At the DFT-HSE06 level, W replacing Ga near the amorphous SiO2/amorphous InGaZnO4 interface (structural model 2) (1.8 Å into the amorphous InGaZnO4 from interface 1) (remark: one site in one model; shallow levels aren't counted; includes a wider rearrangement of the stack) shows a lowest-formation-energy charge state across the whole amorphous InGaZnO4 band gap of 3 e.

According to TASK, silicon on the aluminum site with added hydrogen near the interface of a-Al2O3 on a-InGaZnO4 (0.9 Å into the amorphous Al2O3 from interface 1) (remark: one site in one model; shallow levels aren't counted; the passivant doesn't stay bonded at the defect) has a lowest-formation-energy charge state across the whole amorphous InGaZnO4 band gap of 2 e.